compound & system & method & remark & average bond length d$_{avg}$ between surface OH and its 2 coordinating cations [Å] & average Bader charge of surface OH bonded to 2 cations [e] & mean H$_2$O–cation bond distance for surface H$_2$O with 1 cation neighbour [Å] & average Bader charge per surface H$_2$O with 1 cation neighbor [e] \\
\hline
isolated slab with 2 metal-atom layers built from bulk P21/c HfO$_2$ in the (111) orientation & with 4 adsorbed H$_2$O per face in a 49 Å² surface unit cell & r²SCAN+rVV10 & not checked against measurements & 2.14 & -0.69 & 2.37 & 0.01 \\